DFT results

According to r2SCAN, intermetallic Cr8Sn in I4/mmm, #139 has an electronic density of states near the Fermi level (within about 0.4 eV) of 0.691 states/eV per atom.
According to optB86b-vdW, a two-dimensional crystal of ordered MoSSe0.5Te0.5 in C2/m, #12 (2 monolayers) has an IP of 5.7 eV.
At the r2SCAN level, Zr2Pd2InBi in I-42d shows a directionally averaged hole effective mass (harmonic mean) of 0.565 m_e.
According to r2SCAN, Y-site Lu (next to 3 S, 1 Se and 2 Si) in S2 Se1 Si1 Y4 in P2/m, #10 (site fraction 1/16) has an electronic density of states near the Fermi level (within about 0.4 eV) of 0.313 states/eV per atom.
According to PBEsol, a two-dimensional crystal of Bi1 Cl1 Te1 in P6_3mc, #186 (3 monolayers) (remark: doubtful) has a conduction band minimum below the vacuum level of 4.2 eV.
According to PBEsol, intermetallic Pd5Cu4 in I4/mmm, #139 has an electronic density of states near the Fermi level (within about 0.4 eV) of 0.972 states/eV per atom.
At the rVV10 level, WMo2VTe8 (tungsten molybdenum vanadium telluride) in P3m1, #156 (remark: doubtful: the moment doesn't fit the electron count, so bands are partly filled on this k-mesh) shows a maximum local spin moment of 1.024 μ_B.
According to r2SCAN, YIr3AlB (yttrium iridium aluminum boride) in P6_3/mmc, #194 has a bulk modulus B of 215 GPa.
At the HISS level, Co2Ni3Al2 in C2/m (remark: doubtful: the cells may be in different spin or electronic states, so their differences needn't come from the stated change) shows a magnetic moment per atom of 0.6 Bohr magnetons per atom.
According to PBEsol, Ti2NbTaCo4Si4 in Pmm2 has an electronic density of states near the Fermi level (within about 0.4 eV) of 0.873 states/eV per atom.
According to PBEsol, Al-site Si in TiW2AlC2 (titanium tungsten aluminum carbide) in P6_3/mmc, #194 (site fraction 1/8) has an electronic density of states near the Fermi level (within about 0.4 eV) of 0.438 states/eV per atom.
According to r2SCAN+rVV10, a neutral Ca vacancy defect in As1 Ca1 Mn2 N1 in Cmcm, #63 (30-atom host supercell) (remark: doubtful: the moment doesn't fit the electron count, so bands are partly filled on this k-mesh) has a calculated largest gap near EF of 0.483 eV and a calculated HOMO-LUMO gap of 0.000 eV.
At the PBEsol level, La5Ag4Cu in P4/mmm shows an elastic constant C33 of 69.10 GPa, an elastic constant C44 of 24.14 GPa, a polycrystalline Poisson's ratio ν (Hill average) of 0.373, an isotropic aggregate VP of 3.210 km/s, a polycrystalline transverse sound velocity of 1.446 km/s and an elastic-constant Debye temperature TD of 164.6 K.
According to r2SCAN-L, a neutral O vacancy defect (3-fold site) in NiVO4 (nickel vanadium oxide) in C2/c, #15 (36-atom host supercell) has a calculated HOMO-LUMO gap of 0.059 eV.
According to MACE-MPA-0 (machine-learned potential), the (100) surface of K2PdS2 (potassium palladium sulfide) in Immm, #71 (7.2 Å thick layer) has an E_surf of 0.6 J/m^2.
At the r2SCAN level, a neutral Ba vacancy defect (next to 4 Ga and 8 Pt) in intermetallic Ba2Pt3Ga in Pmm2, #25 (24-atom cell, μi = μi(pure element)) shows a formation enthalpy of 3.8 eV.
According to PBEsol, Ca2BiF in P21/c has a bulk modulus B of 42 GPa.
At the r2SCAN level, PuIr2Si2 (plutonium iridium silicide) in P4/nmm, #129 (remark: not the ground state) shows an electronic density of states near the Fermi level (within about 0.4 eV) of 0.847 states/eV per atom, a degree of spin polarisation around EF of 48.21 % and a maximum local spin moment of 4.908 μ_B.
At the PET-MAD-S 1.6 (machine-learned potential) level, FrLiHgSe2 in I-4m2 (remark: without LO-TO splitting) shows an ω_max(Γ) of 266 cm^-1.
According to r2SCAN+rVV10, a neutral Ti vacancy (site 3 of 3) in Ti5Te in Cmmm (36-atom cell) has an electronic density of states near the Fermi level (within about 0.4 eV) of 1.172 states/eV per atom.
According to r2SCAN, intermetallic SrAgBi(110) in F-43m, #216 (10.0 Å thick layer) has a calculated E_gap of 0.5 eV.
At the r2SCAN+rVV10 level, Ti-site Ca in 1T-TiS2 (site fraction 1/9) shows a substitutional energy of 2.2 eV.
At the DD-RSH-CAM level, a neutral Ni vacancy defect in intermetallic TaNiGa in F-43m, #216 (24-atom host supercell) shows a calculated largest gap near EF of 0.449 eV and a calculated HOMO-LUMO gap of 0.449 eV.
At the PBEsol level, a neutral Ge vacancy defect (site 2 of 7) in SnGe11 (tin germanide) in Pmm2, #25 (24-atom host supercell) shows an electronic density of states near the Fermi level (within about 0.4 eV) of 0.220 states/eV per atom.
According to r2SCAN, Cu-site Cd in wurtzite-stannite MgCu2SiS4 (site fraction 1/8) has a substitutional energy of 1.7 eV.
According to PBEsol, Mn-site Sb in Heusler MnCo2Ge (site fraction 1/8) has a substitutional energy of 2.1 eV.
At the r2SCAN level, La2Ni2Ga in C2/c shows a lattice parameter a of 9.506 Å, a lattice constant b of 5.565 Å, a lattice constant c of 8.008 Å, a density of 7.552 g/cm3, an avg. NN distance rNN of 2.694 Å and a β angle of the conventional unit cell of 105.2 deg.
According to MS-PBEl, a neutral Ge self-interstitial in Sr2Au4ZnGe3 (strontium gold zinc germanide) in P-4m2, #115 (30-atom cell, μi = μi(pure element)) (remark: doubtful: it includes the strain energy of another functional's geometry) has a formation enthalpy of 2.1 eV.
At the PBEsol+SOC level, LaCu2P2 (lanthanum copper phosphide) in P4/nmm, #129 shows a calculated E_gap of 0.0 eV.
According to HSE06, a neutral S vacancy (site 6 of 7) in MgZn7S7Te in P1 (32-atom cell) has a calculated largest gap near EF of 2.245 eV and a calculated HOMO-LUMO gap of 2.245 eV.
According to HISS, the (001) surface of Ba2PbF6 (barium lead fluoride) in Immm, #71 (6.4 Å thick layer) has a calculated E_gap of 6.2 eV.
At the LDA level, Si-site As (site 5 of 5) in ordered Ge2.5Si2.5C in P1, #1 (site fraction 1/10) shows an electronic density of states near the Fermi level (within about 0.4 eV) of 0.183 states/eV per atom.